DyLi5S4 (space group R3m, No. 160); r²SCAN; enthalpy of formation: -1.72 eV per atom